Rh (Cmcm) / RPA@PBEsol (remark: doubtful: it includes the strain energy of another functional's geometry) / ΔE vs. FCC 127.6 meV/atom